Simulation summary

rev-vdW-DF2 gives an ordered monolayer of the phosphonic acid C6H6F9O3P (R-PO(OH)2 → RPO3H* + H*, R = 1H,1H,2H,2H-perfluorohexyl, H* on a surface anion) on clean rutile TiO$_2$(110) (2.09 molecules per nm², 2 per cell) (remark: this kind of calculation missed its lab check; sensitive to the slab's thickness; such tilts were far too large) an average cant angle of the tails, measured from the surface normal of 65.5 deg. rev-vdW-DF2 predicts that an ordered monolayer of the sulfonic acid C6H6O3S (R-SO3H → RSO3* + H*, R = phenyl, H* on a surface anion) on clean rutile SnO$_2$(110) (4.66 molecules per nm², 2 per cell) (remark: this kind of calculation missed its lab check; sensitive to the slab's thickness; such tilts were far too large; not every molecule is bonded to the surface) has an average cant angle of the tails, measured from the surface normal of 10.5 deg. rev-vdW-DF2 predicts that an ordered monolayer of the amine C4H11N (R-NH2 → RNH2*, R = butyl) on bare CoSi2(111), ending in a Si-Co-Si trilayer (5.47 molecules per nm², 2 per cell) (remark: this kind of calculation missed its lab check; such tilts were far too large; not every molecule is bonded to the surface) has an average cant angle of the tails, measured from the surface normal of 13.5 deg.